Simulation summary

We ran r2SCAN on VB₃ (vanadium boride) (R3̄m) ([11̄00] axis strained uniaxially by -1.6%) and found that its lattice constant c is 25.04 Å, its density is 4.507 g/cm³, its average nearest-neighbor distance is 1.815 Å, its minimum first-shell distance around B is 1.674 Å, its maximum first-shell bond length around boron is 2.151 Å and its mean strain normal to the load axis is 0.230 %.
We ran r2SCAN on KLiMnCl₆ (potassium lithium manganese chloride) (P312) (remark: doubtful) and found that its lattice constant c is 6.863 Å.